Computed values

With LDA, we obtain for Cs2FNbO3 in I4mm, No. 107 (remark: doubtful) an effective mass of electrons of 0.40 m₀.
With PBEsol, we obtain for C2Cr2TaTi in P63/mmc, No. 194 a mass density of 8.916 g/cm³, an avg. NN distance rNN of 2.118 angstrom, an a-axis lattice constant of 2.883 angstrom, a c-axis length of 18.46 angstrom and an average distance from the Ta site to its 12 nearest neighbors of 2.862 angstrom.
Calculations on P2S3 in P21/c, No. 14 (in the As2S3 lattice) with HSE06+D3(BJ) yield a calculated lowest direct bandgap of 3.105 eV.
With r2SCAN, we obtain for Co7Ni2 in Immm, No. 71 a density of states within about 0.2 eV of the Fermi energy of 0.812 states/eV per atom, a spin polarization near EF of -67.62 % and a maximum local spin moment of 1.968 μ_B.